First-principles data

With hybrid DFT (HSE06), we obtain for ordered Sc0.5Ga0.5N in P3m1, #156 (same cell size and shape as ScAlN2) a calculated Eg (direct) of 3.666 eV. With DFT (PBE), we obtain for ZrSn3O8 in P2, #3 (same cell size and shape as Sn3GeO8) a calculated Eg (direct) of 2.301 eV. With revPBE, we obtain for wurtzite MgO a calculated Eg (direct) of 3.412 eV. In experiments on MgO (rocksalt, Fm-3m), the band gap is 7.5 eV (direct). With GW (G₀W₀@LDA), we obtain for Te-I a calculated Eg (direct) of 0.445 eV. As measured, it has a band gap of 0.34 eV (298 K).